Computed values

ScFe4P2 in P4_2/mnm, tetragonal | DFT (r2SCAN) | shear modulus G: 59 GPa | E: 153 GPa
LiBeN in Pnma, orthorhombic | DFT (PBE) | shear modulus G: 123 GPa | E: 288 GPa
RhIr3S6 in Pc, monoclinic | DFT (r2SCAN) | shear modulus G: 101 GPa | E: 256 GPa
CrNiPt in Imm2 | DFT (r2SCAN) | shear modulus G: 101.8 GPa | E: 260 GPa
HfMo4Si3 in C2/m, monoclinic | DFT (PBE) | shear modulus G: 108 GPa | E: 278 GPa
Zr3Te in I-4, tetragonal | DFT (r2SCAN) | shear modulus G: 42 GPa | E: 113 GPa
Fe2TiO5 in C2/c, monoclinic | DFT (r2SCAN) | shear modulus G: 86 GPa | E: 225 GPa
YbAuAs in P-62m, hexagonal | DFT (r2SCAN) | shear modulus G: 32 GPa | E: 85 GPa
GdPdBi in F-43m | DFT (r2SCAN) | shear modulus G: 40 GPa | E: 104 GPa [experimental value: Young's modulus = 102 GPa (half-Heusler, polycrystal, spark plasma sintered, PEM)]
SnF4 in I41/amd | r2SCAN+rVV10 | shear modulus G: 48 GPa | E: 121 GPa
RbU2Se6 in Immm, orthorhombic | DFT (r2SCAN) | shear modulus G: 22 GPa | E: 56 GPa
RbAuSe in Cmcm, orthorhombic | r2SCAN+rVV10 | shear modulus G: 8 GPa | E: 21 GPa
YbCu2O2 in I4_1/amd, tetragonal | DFT (r2SCAN) | shear modulus G: 26 GPa | E: 71 GPa
Gd2LuPt2 in R-3, rhombohedral | DFT (r2SCAN) | shear modulus G: 21 GPa | E: 58 GPa
Li2CaGe in Fm-3m | DFT (PBE) | shear modulus G: 27 GPa | E: 65 GPa
KUO3 in Pm-3m, cubic | r2SCAN+U | shear modulus G: 71.8 GPa
YSn2 in Cmcm, orthorhombic | DFT (r2SCAN) | shear modulus G: 40 GPa | E: 100 GPa
CaB2O4 in Pbcn, no spin | r2SCAN+rVV10 | shear modulus G: 42.9 GPa | E: 111 GPa
Li2EuSn in Fm-3m | DFT (r2SCAN) | shear modulus G: 28.5 GPa | E: 67 GPa
HfSiS in P4/nmm, no spin | DFT (r2SCAN) | shear modulus G: 99 GPa | E: 240 GPa
rhombohedral LiNbO3 in R3c, rhombohedral | DFT (r2SCAN) | shear modulus G: 67 GPa | E: 169 GPa [experimental value: shear modulus = 68 GPa, Young's modulus = 170 GPa]
TaW2ReB4 in Pmm2 | DFT (r2SCAN) | shear modulus G: 177.6 GPa | E: 455 GPa
diamond-like BC5 in P3m1, trigonal | DFT (PBE) | shear modulus G: 347 GPa | E: 796 GPa
rhombohedral V2O3 | DFT (PBE) | shear modulus G: 95 GPa | E: 248 GPa [experimental value: shear modulus = 81.2 GPa (α-Al2O3 type (trigonal), single crystal, 298 K, Hill average, ultrasonic pulse)]